First-principles data

wurtzite AlN in P6_3mc, B_Al-Ge_Al complex, charge +1, atom: N with 1 B at 1.78 Å, 1 Ge at 1.91 Å and 2 Al at 1.96 Å, 1.8 Å from the defect by r2SCAN ΔSCF (remark: such values missed their lab check) => N 1s BE shift vs. pristine crystal 1.29 eV, initial-state component of the nitrogen 1s XPS chemical shift, referenced to the defect-free host 1.66 eV, final-state term of the N 1s CLS (referenced to the defect-free bulk) -0.37 eV
amorphous HfO2 with 6.7 OH groups/nm², N atom (bonded to 2 C and Si, and to Hf of the surface) of intact adsorbed SiH2(NMe2)2, coverage 0.84 per nm² by r2SCAN ΔSCF on r2SCAN+rVV10 geometries (remark: not checked against measurements; one small patch, and a learned potential made the glass) => core-level N 1s binding-energy shift (relative to N bonded to 2 C and Si in gaseous SiH2(NMe2)2) -0.45 eV, initial-state part of the N 1s shift (relative to N bonded to 2 C and Si in gaseous SiH2(NMe2)2) 0.93 eV, final-state (screening) part of the N 1s shift (relative to N bonded to 2 C and Si in gaseous SiH2(NMe2)2) -1.38 eV
SiO2/GaN(1-100) stack, N atom (bonded to 4 Ga at 1.92 to 1.99 Å; 3.3 Å from the defect's centre; 3.5 Å into the GaN from the interface) at an N vacancy (charge -1; 4.4 Å into the GaN from the interface) in a stack by PBEsol ΔSCF on HSE06 geometries (remark: atoms' shifts narrowly missed their lab check; one small model of the interface) => XPS binding-energy shift of N 1s from the same atom's defect-free value -0.69 eV, N 1s binding-energy shift excluding final-state screening, vs. the same atom with no defect -0.58 eV, N 1s ΔBE, final-state part (with defect minus without, same atom) -0.11 eV
Al0.25Ga0.75N coherently grown on (0001)-oriented GaN, N atom (bonded to 1 Al at 1.87 Å and 3 Ga at 1.93 to 1.99 Å; 3.3 Å from the defect's centre; 1.1 Å into the Al0.25Ga0.75N from the interface at the Ga face (0001) of GaN) at an N vacancy (charge -1; 1.6 Å into the GaN from the interface at the Ga face (0001) of GaN) in a stack by PBEsol ΔSCF on HSE06 geometries (remark: atoms' shifts narrowly missed their lab check; one small model of the interface; the alloy is an ordered stand-in) => XPS binding-energy shift of N 1s from the same atom's defect-free value -0.68 eV, N 1s binding-energy shift excluding final-state screening, vs. the same atom with no defect -0.53 eV, N 1s ΔBE, final-state part (with defect minus without, same atom) -0.15 eV
Al0.25Ga0.75N with Si3N4 films on its polar faces, N atom (bonded to 1 H at 1.01 Å and 3 Ga at 1.95 to 1.96 Å; bonded to the added H; 4.0 Å into the Al0.25Ga0.75N from the interface at the metal face (0001) of Al0.25Ga0.75N) at interstitial H (charge +1; 3.9 Å into the Al0.25Ga0.75N from the interface at the metal face (0001) of Al0.25Ga0.75N) in a stack by PBEsol ΔSCF on HSE06 geometries (remark: atoms' shifts narrowly missed their lab check; one small model of the interface) => EB(N 1s) − ⟨EB⟩(N 1s inside defect-free Al0.25Ga0.75N) 1.19 eV, N 1s core-level shift in the initial-state approximation, relative to the average for atoms inside the Al0.25Ga0.75N in the absence of the defect 0.95 eV, contribution of final-state effects to the nitrogen 1s XPS peak shift from the mean position inside the Al0.25Ga0.75N without the defect 0.24 eV
α-cristobalite SiO2(101) surface with 2.4 OSi(CH3)3 and 2.4 OH groups per nm², N atom (in a molecule with no bond to the surface; bonded to 2 C and Zr; one of 4 alike) of intact adsorbed Zr(NMe2)4, coverage 0.61 per nm² by PBEsol ΔSCF on r2SCAN+rVV10 geometries (remark: not checked against measurements; one of several forms of this termination) => N 1s core-electron binding energy shift (ΔCEBE) from N attached to 2 C and one Zr in gaseous Zr(N(CH3)2)4 -0.83 eV
dimerized (100) surface of Si0.5Ge0.5 with (2×1) periodicity and one chlorine atom adsorbed on each dimer atom, N atom (bonded to 2 C and Hf, and to Si of the surface) of intact adsorbed Hf(NMe2)4, coverage 0.82 per nm² by PBEsol ΔSCF on r2SCAN+rVV10 geometries (remark: not checked against measurements; one random arrangement of the alloy; at best metastable, as a reacted form is lower) => ΔEB(N 1s) vs. N bonded to 2 C and 1 Hf in Hf(NMe2)4(g) 1.57 eV
clean β-Si3N4(0001) slab, N atom (in C6H18N3Ti; bonded to 2 C and Ti) of reacted Ti(NMe2)4 (split into C6H18N3Ti (on N and Si) and C2H6N (on Si)), coverage 0.67 per nm² by r2SCAN ΔSCF on r2SCAN+rVV10 geometries (remark: not checked against measurements; the surface is metastable, as it has a lower form; other products may be lower) => N 1s CLS vs. N bonded to 2 C and Ti in gaseous tetrakis(dimethylamido)titanium(IV) 0.55 eV, initial-state part of the N 1s shift (relative to N bonded to 2 C and Ti in gaseous Ti(NMe2)4) 1.90 eV, final-state (screening) part of the N 1s shift (relative to N bonded to 2 C and Ti in gaseous Ti(NMe2)4) -1.35 eV
amorphous Ta2O5 with 4.7 OH groups/nm², N atom (in C12H29N3Ta; bonded to C and Ta) of the adsorbed product of the step O-H* + Ta(NtBu)(NEt2)3 → O-Ta(NtBu)(NEt2)2* + HNEt2, coverage 0.79 per nm² by PBEsol ΔSCF on r2SCAN+rVV10 geometries (remark: not checked against measurements; one small patch, and a learned potential made the glass; the surface is metastable, as it has a lower form; the product may have lower forms) => core-level N 1s binding-energy shift (relative to N bonded to C and Ta in gaseous Ta(NtBu)(NEt2)3) -1.12 eV
clean (100)-oriented TiN surface, N atom (bonded to 2 C and Sn; N-C 1.44 to 1.45 Å, N-Sn 2.03 Å; one of 2 alike) of intact adsorbed Sn(NMe2)4, coverage 0.86 per nm² by r2SCAN ΔSCF on r2SCAN+rVV10 geometries (remark: not checked against measurements; at best metastable, as a reacted form is lower; the hole is probably overscreened in this small cell) => vacuum-referenced N 1s binding-energy shift (using the adsorbate-free surface work function) relative to N bonded to 2 C and Sn in gaseous Sn(NMe2)4 -1.48 eV, final-state (screening) part of the N 1s shift (relative to N bonded to 2 C and Sn in gaseous Sn(NMe2)4, after adding the adsorbate-free surface's work function) -2.23 eV
Si3N4 on the polar faces of GaN, N atom (bonded to 1 H at 1.01 Å and 3 Ga at 1.95 to 1.97 Å; bonded to the added H; 6.2 Å into the GaN from the interface at the N face (000-1) of GaN) at interstitial H (charge +1; 5.2 Å into the GaN from the interface at the N face (000-1) of GaN) in a stack by HSE06 ΔSCF (remark: atoms' shifts narrowly missed their lab check; one small model of the interface) => XPS binding-energy shift of N 1s from the same atom's defect-free value 1.31 eV
hexagonal BN, Mg_B-Vac_N complex, at the measured lattice, charge -2, atom: N with 2 B at 1.38 Å and 1 Mg at 1.92 Å, 1.9 Å from the defect by PBEsol ΔSCF on r2SCAN geometries (remark: such values missed their lab check) => N 1s BE shift vs. pristine crystal -3.89 eV
bare Cu(111) slab, N atom (bonded to 2 C and Si) of intact adsorbed (di-sec-butylamino)silane, coverage 1.14 per nm² by RPBE ΔSCF on r2SCAN+rVV10 geometries (remark: not checked against measurements) => core-level N 1s binding-energy shift (relative to N bonded to 2 C and Si in gaseous SiH3(NsBu2), after adding the adsorbate-free surface's work function) -0.75 eV
OH-terminated m-ZrO2(-111) (4.5 bridging OH nm⁻²), N atom (in C3H9NOZr; bonded to 2 C and Zr) of the adsorbed product of the step (O)2Zr(NEtMe)2* + H2O → (O)2Zr(NEtMe)(OH)* + HNEtMe (earlier: Zr(NEtMe)4 binds at O-H and loses NEtMe as HNEtMe, then the grafted group loses NEtMe as HNEtMe to another O-H), coverage 0.75 per nm² by PBEsol ΔSCF on r2SCAN+rVV10 geometries (remark: not checked against measurements; the product may have lower forms) => N 1s core-level shift (CLS) referenced to N bonded to 2 C and Zr in a free Zr(NMeEt)4 molecule -0.42 eV
α-GaN, Al_Ga-Zn_Ga complex, charge -1, atom: N with 1 Al at 1.85 Å, 2 Ga at 1.91 to 1.92 Å and 1 Zn at 2.03 Å, 1.9 Å from the defect by PBEsol ΔSCF on r2SCAN geometries (remark: such values missed their lab check) => N 1s BE shift vs. pristine crystal -0.96 eV
hydroxylated α-Al2O3(0001) (15.3 bridging OH/nm²), N atom (in a molecule with no bond to the surface; bonded to 2 C) of intact adsorbed 1,2,4-triazole, coverage 0.73 per nm² by HSE06 ΔSCF on r2SCAN+rVV10 geometries (remark: not checked against measurements) => core-level N 1s binding-energy shift (relative to N bonded to 2 C in gaseous triazole) -1.35 eV